MACE-MPA-0 (machine-learned potential) run on rhombohedral Co-Cu compound Co3Cu4 [R3m], (11-20) surface plane, 3.7-Å-thick slab finished: specific surface energy = 1.96 J/m2
DFT (PBEsol) run on orthorhombic Y-Rh-Ga compound YRhGa [Pnma], (0 1 0) surface plane, 6.4-Å-thick slab finished: specific surface energy = 1.51 J/m2
DFT (PBEsol) run on tetragonal Co-Cu-Al compound Co3CuAl4 [P4/mmm], (1 1 0) surface plane, 4.0-Å-thick slab finished: specific surface energy = 2.23 J/m2
r²SCAN+SOC run on CrB-type GaSc, (1 0 0) surface plane, 4.0-Å-thick slab finished: specific surface energy = 1.63 J/m2
MACE-MPA-0 (machine-learned potential) run on NiPS [Pca21], (110) surface, 7.7 Å film finished: specific surface energy = 0.78 J/m2
r2SCAN meta-GGA run on orthorhombic Ca-Pt-Zn compound CaPtZn3 [Cmcm], (1 1 0) surface plane, 10.3-Å-thick slab finished: specific surface energy = 1.02 J/m2
DFT (PBEsol) run on TaNi4Ga [C2/m], (010) surface, 3.9 Å film finished: specific surface energy = 2.78 J/m2
r2SCAN meta-GGA run on rhombohedral Ag-Cu compound Ag2Cu5 [R-3m], (11-20) surface plane, 5.3-Å-thick slab finished: specific surface energy = 1.34 J/m2
DFT (PBEsol) run on Ti2Co3Al [Cmmm], (100) surface, 4.1 Å film finished: specific surface energy = 2.26 J/m2
HSE06 hybrid DFT run on monoclinic ordered InP0.4As0.6 [C2], (1 0 0) surface plane, 19.0-Å-thick slab finished: specific surface energy = 0.88 J/m2
PET-OMat-S (machine-learned potential) run on Au5In2Sb2 [P-3m1], (11-20) surface, 8.2 Å film (remark: doubtful: the cells may differ in a second way, such as a distortion that only some of them made, so their differences needn't come from the stated change) finished: specific surface energy = 0.40 J/m2
HSE06 hybrid DFT run on tetragonal barium aluminum silicide BaAl2Si2 [I4/mmm], (1 0 1) surface plane, 12.0-Å-thick slab (remark: doubtful: it includes the strain energy of another functional's geometry) finished: specific surface energy = 0.77 J/m2
TM run on tetragonal Ag-Al compound AgAl8 [I4/mmm], (0 0 1) surface plane, 8.0-Å-thick slab (remark: doubtful: it includes the strain energy of another functional's geometry) finished: specific surface energy = 1.34 J/m2
SevenNet-0 (machine-learned potential) run on rhombohedral magnesium vanadium nitride MgVN2 [R-3m], (11-20) surface plane, 8.7-Å-thick slab finished: specific surface energy = 1.18 J/m2
HSEsol run on Y3NiIn5 [P-62m], (10-10) surface, 6.4 Å film (remark: doubtful: it includes the strain energy of another functional's geometry) finished: specific surface energy = 1.20 J/m2
r2SCAN meta-GGA run on orthorhombic Y-Ni compound Y3Ni [Pnma], (1 1 0) surface plane, 8.3-Å-thick slab (remark: doubtful: it includes the strain energy of another functional's geometry) finished: specific surface energy = 1.19 J/m2